DFT results

LDA predicts that GaScBa2O5 (space group Imma, No. 74) has a ΔE_f of -3.1 eV atom⁻¹.

r2SCAN gives AcAl4 (space group I4/mmm) a ΔE_f of -0.3 eV atom⁻¹.